Calculated properties

CaY2GaO (P4/mmm) was studied in PBEsol, where its volume equals 20.2 Å³/atom.
Within r2SCAN+D3(BJ), La3InTe6 (R3m) is found to have a theoretical band gap of 0.72 eV.
Within PBEsol, TaNi3 (Pmmn) (-1.5% biaxial strain in the (001) plane) is found to have a density of states within about 0.2 eV of the Fermi level of 0.595 states/eV per atom, an energy relative to the unstrained cell of 7.023 meV/atom and a mean in-plane stress, positive in tension of -6.333 GPa.
Within HSE06, NiNb2O6 (nickel(II) niobate) (Cmmm) (remark: not the ground state) is found to have a theoretical band gap of 2.69 eV. As measured, NiNb2O6 (columbite-type orthorhombic, Pbcn) has a band gap of 2.2 eV.